Computed values

Ir<sub>4</sub>Ni (space group Immm, no. 71)
functional: DFT-r2SCAN
shear modulus: 189 GPa
Young's modulus: 479 GPa

K2NaAlF6 (space group Fm-3m)
functional: DFT-r2SCAN
shear modulus: 33.7 GPa
Young's modulus: 84 GPa

Li2ZrP2 (space group P-3m1)
functional: DFT-r2SCAN
shear modulus: 54 GPa
Young's modulus: 128 GPa

KNb(PO4)2 (space group C2/m)
functional: DFT-r2SCAN
shear modulus: 20 GPa
Young's modulus: 50 GPa

VCsO<sub>3</sub> (space group Pbcm, no. 57)
functional: r2SCAN+rVV10
shear modulus: 15.5 GPa
Young's modulus: 39.9 GPa

CrVB<sub>3</sub> (space group Cmcm, no. 63), NM calculation
functional: DFT-r2SCAN
shear modulus: 250 GPa
Young's modulus: 589 GPa

NaSbO<sub>4</sub>H<sub>2</sub> (space group Fdd2, no. 43)
functional: r2SCAN+rVV10
shear modulus: 63 GPa
Young's modulus: 159 GPa

SnTlI3 (space group Cmcm)
functional: r2SCAN+rVV10
shear modulus: 8 GPa
Young's modulus: 21 GPa

MnW<sub>2</sub>B<sub>6</sub> (space group Cmcm, no. 63)
functional: DFT-PBE
shear modulus: 228.6 GPa
Young's modulus: 541 GPa

LiBO<sub>2</sub> (space group Pna2<sub>1</sub>, no. 33)
functional: DFT-r2SCAN
shear modulus: 32 GPa
Young's modulus: 77 GPa

Mg2In6Bi (space group P-31m)
functional: DFT-PBE
shear modulus: 4 GPa
Young's modulus: 11 GPa

SmRu2 (space group P6/mmm)
functional: DFT-PBE
shear modulus: 32.3 GPa
Young's modulus: 89 GPa